Computed values

According to r2SCAN with HSE06 band edges, Si on As's site in Sr2Zn2As3 (C2/m) (site 4i at 0.11 0 0.96, in the growth that favours it most) has a formation energy E_f of the defect with charge 0 for a Fermi level at the top of the valence band of 2.08 eV and a formation energy E_f of the defect with charge -1 for a Fermi level at the top of the valence band of 2.09 eV.
At the r2SCAN with HSE06 band edges level, As on Al's site in CuPt-ordered GaAlAs2 (R3m) shows a number of unpaired electrons (q = +2) of 0.00, a number of unpaired electrons (q = +1) of 1 and a number of unpaired electrons (q = 0) of 0.00.
According to r2SCAN with HSE06 band edges, scandium at the magnesium position in La3MgAlS7 (P63) has a number of unpaired electrons (q = +1) of 0.00, a number of unpaired electrons (q = 0) of 1 and a number of unpaired electrons (q = -1) of 2.
At the HSE06 level, zirconium at the hafnium position paired with a vacancy on the hafnium sublattice in m-HfO2 (remark: the host may rearrange around Zr_Hf–v_Hf(+1); a lower state of Zr_Hf–v_Hf(+1) may be missing) shows a net spin moment at charge +1 of 1 μB.